Calculated properties

| Formula | Case | Functional | m(Cu) within the atomic spheres at t = 14.24 fs [Bohr magnetons] | m(Cu) within the atomic spheres at t = 26.28 fs [Bohr magnetons] | m(Cu) within the atomic spheres at t = 42.24 fs [Bohr magnetons] | m(Cu) within the atomic spheres at t = 60.02 fs [Bohr magnetons] | m(Cu) within the atomic spheres at t = 80.7 fs [Bohr magnetons] | m(Cu) within the atomic spheres at t = 105.93 fs [Bohr magnetons] |
|---|---|---|---|---|---|---|---|---|
| Cl/Cu(100) at a coverage of 3.9 atoms/nm² | recoil ejection of Cu from the surface, single MD trajectory, 5.417 eV outward normal recoil of Cu (8 Cu-Cu, 1 Cu-Cl surface bonds, depth 1.69 Å below the top atom), cell area 1.01 nm², 0 K | r2SCAN molecular dynamics | 0.00 | 0.00 | 0.00 | 0.00 | 0.00 | 0.00 |